First-principles data

SiO2 on the polar planes of SiC (4H polytype), C atom (bonded to 4 Si at 1.85 to 1.90 Å; 3.2 Å from the defect's centre; 1.4 Å into the 4H-SiC from the interface at the Si face (0001) of 4H-SiC) at Si on C's site (charge 0; 1.1 Å into the 4H-SiC from the interface at the Si face (0001) of 4H-SiC) in a stack; HSE06 (remark: one small model of the interface); IAO partial charge on C in the ground state: -1.10 e